DFT results

PBEsol gives CdLa2MnO6 (space group R-3) a net moment of 0.30 μB per atom.
r2SCAN predicts that Ba2Ti2O5 (space group Pmmm) has a net moment of 0.06 μB per atom.
PBEsol gives AgSnZnMnSe4 (space group C2) (spin-parallel state) a net moment of 0.51 μB per atom.
PBEsol gives Cr3AgSe8 (space group C2/m) a net moment of 0.28 μB per atom.
HLE17 gives U3Si2C2 (space group I4/mmm) a net moment of 1.04 μB per atom.
PBEsol predicts that Sc5Co4Ge (space group P4/mmm) has a net moment of 0.13 μB per atom.
LDA predicts that Ni8Cd (space group I4/mmm) has a net moment of 0.39 μB per atom.
HISS gives OsS2Br12 (space group C2/m) (under 1.5 GPa) a net moment of 0.13 μB per atom.
PBE+U gives EuRuC2 (space group Cmcm) a net moment of 1.75 μB per atom.
rev-vdW-DF2 gives Ce2GeCl2 (space group P-3m1) (under 4 GPa) a net moment of 0.36 μB per atom.
LDA predicts that UNI (space group P4/nmm) has a net moment of 0.67 μB per atom.
r2SCAN+rVV10 predicts that CrMnF6 (space group R-3) has a net moment of 0.12 μB per atom.